Calculated properties

According to transition-state theory on rev-vdW-DF2//r²SCAN+rVV10, the reaction O-H* + SiH3(NiPr2) → O-SiH3* + HNiPr2 (SiH3(NiPr2) = (diisopropylamino)silane) on amorphous SiO2 with 4.1 OH per nm² (1.45 nm² cell, gas at 10 Pa) (remark: this method missed its lab check on sticking probabilities; one patch of a glass that a learned potential made; the reference surface relaxed to a lower form; the slab has a lower form) has a log10(net TOF / s⁻¹) at 150 °C, without competing reactions of 4.2, a log10(net TOF / s⁻¹) at 250 °C, without competing reactions of 3.3, a log10(net TOF / s⁻¹) at 350 °C, without competing reactions of 2.4 and a log10(net TOF / s⁻¹) at 450 °C, without competing reactions of 1.7.
At the transition-state theory on optB88-vdW//r²SCAN+rVV10 level, the reaction C6H13S* → C6H13* + S* at a full inhibitor layer of hexanethiol (bound by HexSH → C6H13S* + ½ H2; 6.1 per nm²) on bare (110) face of tungsten (lateral cell area: 1.48 nm²) (remark: r2SCAN+rVV10 missed its lab check on layers' densities and losses; the loss may only thin the layer; the product can fall back, so it assumes a further step that takes 1 s; the products may lie far above their lowest places; the reference surface relaxed to a lower form) shows a log10(net TOF / s⁻¹) at 150 °C, without competing reactions of 0.9, a log10(net TOF / s⁻¹) at 250 °C, without competing reactions of 0.7, a log10(net TOF / s⁻¹) at 350 °C, without competing reactions of 0.6 and a log10(net TOF / s⁻¹) at 450 °C, without competing reactions of 0.5.
At the transition-state theory on rev-vdW-DF2//r²SCAN+rVV10 level, the reaction hexyne → C6H9* + H* (by C-H scission; hexyne = 3-hexyne) on bare (0001) face of ruthenium (1.01 nm² periodic slab, gas held at 10 Pa) (remark: this method missed its lab check on sticking probabilities; assumes that the H is carried off) shows a log10(net TOF / s⁻¹) at 150 °C, without competing reactions of 4.5, a log10(net TOF / s⁻¹) at 250 °C, without competing reactions of 4.4, a log10(net TOF / s⁻¹) at 350 °C, without competing reactions of 4.4 and a log10(net TOF / s⁻¹) at 450 °C, without competing reactions of 4.3.
At the transition-state theory on r²SCAN+rVV10 level, the reaction N-H* + Hf(OiPr)4 → N-Hf(OiPr)3* + iPrOH (Hf(OiPr)4 = tetraisopropoxohafnium) on AlN(0001), with NH2 on three in four of the top Al atoms and NH3 on the rest (1.00 nm² cell, gas at 10 Pa) (remark: this method missed its lab check on sticking probabilities; a lower path may exist; crowded by its periodic images; the polar slab has an unscreened field) shows a log10(net TOF / s⁻¹) at 150 °C, without competing reactions of -0.5, a log10(net TOF / s⁻¹) at 250 °C, without competing reactions of -1.5, a log10(net TOF / s⁻¹) at 350 °C, without competing reactions of -2.2 and a log10(net TOF / s⁻¹) at 450 °C, without competing reactions of -2.6.
According to transition-state theory on rev-vdW-DF2//r²SCAN+rVV10, the reaction O-H* + MoCp2H2 → O-MoH2(C5H5)* + CpH (MoCp2H2 = bis(cyclopentadienyl)dihydridomolybdenum) at a full inhibitor layer of acetylacetone (enol) (bound by Hacac + OH* → C5H7O2* + H2O; 3.6 per nm²) on amorphous Al2O3 with 7.2 OH per nm² (1.11 nm² cell, gas at 10 Pa) (remark: not checked against measurements; from a constrained structure, not a true saddle; one patch of a glass that a learned potential made; the final products' energy is unknown; the slab has a lower form; with estimated vibrations) has a log10(net TOF / s⁻¹) at 150 °C, without competing reactions of -53.1, a log10(net TOF / s⁻¹) at 250 °C, without competing reactions of -43.1 and a log10(net TOF / s⁻¹) at 350 °C, without competing reactions of -36.3.
According to transition-state theory on HSE06-D3(BJ)//r²SCAN+rVV10, the reaction N-H* + Hf(NMe2)4 → N-Hf(NMe2)3* + HNMe2 (Hf(NMe2)4 = tetrakis(dimethylamido)hafnium) at a full inhibitor layer of CF3COOH (bound by CF3COOH + NH2* → C2O2F3* + NH3; 3.4 per nm²) on amorphous Si3N4 with 4.3 NH2 and 4.3 NH per nm² (1.16 nm² cell, gas at 10 Pa) (remark: not checked against measurements; its edge-sharing tetrahedra may be unusually reactive; one patch of a glass that a learned potential made; the slab has a lower form; with estimated vibrations) has a log10(net TOF / s⁻¹) at 150 °C, without competing reactions of -19.5, a log10(net TOF / s⁻¹) at 250 °C, without competing reactions of -17.0 and a log10(net TOF / s⁻¹) at 350 °C, without competing reactions of -15.3.
According to transition-state theory on ωB97M-V//r²SCAN+rVV10, the reaction O-H* + HfCp(NMe2)3 → O-Hf(C5H5)(NMe2)2* + HNMe2 (HfCp(NMe2)3 = (cyclopentadienyl)tris(dimethylamido)hafnium) at a full inhibitor layer of methanethiol (bound by MeSH + OH* → CH3S* + H2O; 3.3 per nm²), less one molecule per cell, on amorphous HfO2 with 6.7×10¹⁴ OH/cm² (1.19 nm² periodic slab, gas held at 10 Pa) (remark: not checked against measurements; a spectator ligand has slipped on or left its metal; one patch of a glass that a learned potential made; with estimated vibrations) has a log10(net TOF / s⁻¹) at 150 °C, without competing reactions of 4.1, a log10(net TOF / s⁻¹) at 250 °C, without competing reactions of 3.8 and a log10(net TOF / s⁻¹) at 350 °C, without competing reactions of 2.6.
According to transition-state theory on optB88-vdW//r²SCAN+rVV10, the reaction [C4H7O]* + Ru(dmbd)(CO)3 → [C4H7O]Ru(dmbd)(CO)2* + CO (Ru(dmbd)(CO)3 = tricarbonyl(2,3-dimethylbutadiene)ruthenium) at a full inhibitor layer of butanal (bound by butanal → C4H7O* + ½ H2; 5.6 per nm²) on clean TiN (100) facet (1.78 nm² periodic slab, gas held at 10 Pa) (remark: not checked against measurements; a spectator ligand has slipped on or left its metal; with estimated vibrations) has a log10(net TOF / s⁻¹) at 150 °C, without competing reactions of -30.0, a log10(net TOF / s⁻¹) at 250 °C, without competing reactions of -24.9 and a log10(net TOF / s⁻¹) at 350 °C, without competing reactions of -21.4.
According to transition-state theory on optB88-vdW//r²SCAN+rVV10, the reaction [C5H4N]* + Mo(NtBu)2(NMe2)2 → NMe2* + [C5H4N]Mo(NtBu)2(NMe2)* (Mo(NtBu)2(NMe2)2 = bis(tert-butylimido)bis(dimethylamido)molybdenum) at a full inhibitor layer of pyridine (bound by pyridine → C5H4N* + ½ H2; 4.6 per nm²) on bare (110) face of molybdenum (1.54 nm² periodic slab, gas held at 10 Pa) (remark: not checked against measurements; from a constrained structure, not a true saddle; the final products' energy is unknown; with estimated vibrations) has a log10(net TOF / s⁻¹) at 150 °C, without competing reactions of -58.9, a log10(net TOF / s⁻¹) at 250 °C, without competing reactions of -48.9 and a log10(net TOF / s⁻¹) at 350 °C, without competing reactions of -42.1.
According to transition-state theory on rev-vdW-DF2//r²SCAN+rVV10, the reaction O-[C5H13O2Si]* + Ru(EtCp)2 → O-Ru(EtCp)* + [C5H13O2Si]EtCp* (Ru(EtCp)2 = bis(ethylcyclopentadienyl)ruthenium) at a full inhibitor layer of trimethoxy(propyl)silane (bound by Si(nPr)(OMe)3 + H* → SiC5H13O2* + CH4O; 2.3 per nm²), less one molecule per cell, on hydroxylated m-ZrO2(-111) surface (4.5 bridging OH/nm²) (1.33 nm² periodic slab, gas held at 10 Pa) (remark: not checked against measurements; the product can fall back, so it assumes a further step that takes 1 s; with estimated vibrations) has a log10(net TOF / s⁻¹) at 150 °C, without competing reactions of -46.6, a log10(net TOF / s⁻¹) at 250 °C, without competing reactions of -40.6 and a log10(net TOF / s⁻¹) at 350 °C, without competing reactions of -36.5.